First-principles data

TASK run on near-interface hydrogen interstitial in a-Al2O3/bixbyite-In2O3(001), 0.9 Å into the bixbyite In2O3 from interface 1, bonded to 1 O at charge +1, bonded to 1 Al + 1 In at charge -1 (remark: one site in one model; shallow levels aren't counted; includes a wider rearrangement of the stack; its depth differs with its charge) finished: thermodynamically stable charge state for all Fermi levels in the gap of bixbyite In2O3 = 1 e